Calculated properties

Compound  Space group  Theory  Remark  Hole effective mass mh* harmonically averaged over directions [mₑ]
monoclinic SrMg4S3O2  Cm  DFT (r2SCAN)  doubtful  0.796